Task: estimate the r2SCAN-D4//ωB97X-D3(BJ) result for the gas-phase dissociative ionization e⁻ + RhCl(PF3)2 → RhCl(PF3) + PF3⁺ + 2 e⁻ (remark: not checked against measurements; a ground state's spin is unsure).
Answer: thermochemical threshold E_th(0 K) 13.28 eV

Q: What does PBE0-D3(BJ)//ωB97X-D3(BJ) give for the gas-phase ion-pair formation e⁻ + SiHEt → SiEt⁺ + H⁻ + e⁻ (remark: not checked against measurements)?
A: The thermochemical threshold E_th(0 K) is 9.31 eV.

Task: estimate the CCSD(T)//ωB97X-D3(BJ) result for dissociative electron capture by gaseous ZrH2F2 to give ZrH2F + F⁻ (remark: not checked against measurements).
Answer: thermochemical threshold E_th(0 K) 3.62 eV

Task: estimate the ωB97M-V//ωB97X-D3(BJ) result for dissociative attachment of an electron to an isolated Sn(C3H5) molecule to give the allyl anion and atomic tin (remark: not checked against measurements; an atom's spin-orbit lowering may be too small).
Answer: thermochemical threshold E_th(0 K) 1.51 eV

Q: What does r2SCAN-D4//ωB97X-D3(BJ) give for the gas-phase dissociative electron attachment e⁻ + AlMe(AsH3) → Al(AsH3)⁻ + CH3 (remark: not checked against measurements)?
A: The thermochemical threshold E_th(0 K) is 1.83 eV.

Q: What does ωB97M-V//ωB97X-D3(BJ) give for dissociative electron capture by gaseous LaCl2I to give LaClI + Cl⁻ (remark: not checked against measurements)?
A: The thermochemical threshold E_th(0 K) is 1.80 eV.

Task: estimate the B2GP-PLYP-D3(BJ)//ωB97X-D3(BJ) result for the gas-phase dissociative electron attachment e⁻ + CF3NO → CF2NO⁻ + F (parent molecule: trifluoronitrosomethane) (remark: not checked against measurements).
Answer: thermochemical threshold E_th(0 K) 2.12 eV

Task: estimate the ωB97M-V//ωB97X-D3(BJ) result for the reaction CH3CF2(g) + e⁻ → CF2⁻(g) + CH3(g) (parent molecule: 1,1-difluoroethyl radical) (remark: not checked against measurements).
Answer: thermochemical threshold E_th(0 K) 2.34 eV

Q: What does CCSD(T)//ωB97X-D3(BJ) give for the reaction Al(GeH3)Cl2(g) + e⁻ → AlCl2(g) + GeH3⁻(g) (remark: not checked against measurements)?
A: The thermochemical threshold E_th(0 K) is 1.38 eV.

Q: What does B2GP-PLYP-D3(BJ)//ωB97X-D3(BJ) give for the gas-phase dissociative electron attachment e⁻ + BMe(OH)2 → BMe(OH)⁻ + OH (remark: not checked against measurements)?
A: The thermochemical threshold E_th(0 K) is 6.19 eV.

Q: What does ωB97M-V//ωB97X-D3(BJ) give for the ReO + F⁺ + 2e⁻ channel in the electron ionization of gas-phase ReOF (remark: not checked against measurements; a ground state's spin is unsure; lacks the spin-orbit correction)?
A: The thermochemical threshold E_th(0 K) is 23.33 eV.

Q: What does ωB97M-V//ωB97X-D3(BJ) give for the formation of the FeBr(CO)4⁺/Br⁻ ion pair in electron collisions with free FeBr2(CO)4 molecules (remark: not checked against measurements; a ground state's spin is unsure)?
A: The thermochemical threshold E_th(0 K) is 6.90 eV.